Computed values

Q: What does HSE06 give for monoclinic In4Al2P2SbAs3 (space group Pm)?
A: The photon energy at which the absorption coefficient reaches 10 μm⁻¹ is 2.317 eV, the R(589 nm) is 33.03 %, the n(589 nm) is 3.680, the optical extinction coefficient at a wavelength of 589 nm is 0.279, the n(193 nm) is 1.374 and the optical extinction coefficient at a wavelength of 193 nm is 2.571.

Task: estimate the r2SCAN result for tetragonal Cd2TiO4 (cadmium titanium oxide) (space group P4_322).
Answer: photon energy at which the absorption coefficient reaches 10 μm⁻¹ 3.269 eV, R(589 nm) 16.91 %, n(589 nm) 2.397, optical extinction coefficient at a wavelength of 589 nm 0.000, n(193 nm) 2.001 and optical extinction coefficient at a wavelength of 193 nm 0.939